When SrMg3 [R-3m] is calculated with DFT (r2SCAN), the imaginary part of the dielectric constant due to interband transitions at 0.5 eV is 78, the imaginary part of the dielectric constant due to interband transitions at 0.75 eV is 57, the imaginary part of the dielectric constant due to interband transitions at 1 eV is 37, the imaginary part of the dielectric constant due to interband transitions at 1.25 eV is 19, the imaginary part of the dielectric constant due to interband transitions at 1.5 eV is 11 and the imaginary part of the dielectric constant due to interband transitions at 2 eV is 10.
When Mg3AgSn2 [P4/mmm] is calculated with DFT (r2SCAN), the imaginary part of the dielectric constant due to interband transitions at 3 eV is 7.9 and the imaginary part of the dielectric constant due to interband transitions at 5 eV is 1.8.